Computed values

Calculations on Hf2Zr2C2SeS in P3m1 (P3m1 chemical order, 37% hetero-pairs) with DFT (LDA) (remark: doubtful: it includes the strain energy of another functional's geometry) yield a total energy with respect to the P-6m2 configuration with 32% unlike-atom pairs of 0.837 meV per atom.